Task: estimate the HSEsol result for Ba3UAgS6 [No. 167] (remark: doubtful: the step to a band edge, which was taken from another method's bands, may not hold here).
Answer: calculated maximum gap around the Fermi energy 2.973 eV and calculated E_gap (HOMO-LUMO) 2.973 eV

Q: What does HSE give for Ni substituting for Fe in FeAl3Si2 [Pbcn] (1 in 4)?
A: The density of states within about 0.4 eV of the Fermi energy is 0.168 states/eV per atom.

Q: What does r2SCAN+D3(BJ) give for PtSSe [No. 8]?
A: The average distance from Se to its 3 nearest neighbors is 2.501 Å.

Task: estimate the HSE result for the (11-20) facet of Ga5N2P2Sb [No. 160] (7.3 Å film).
Answer: calculated E_gap 0.63 eV